compound & space group & functional & remark & formation energy by the RPA [eV per atom] \\
\hline
Hf$_{2}$Zr$_{2}$O & P4/mmm & the RPA on formation and cohesion (on r²SCAN's orbitals) & from hcp Zr & -1.13 \\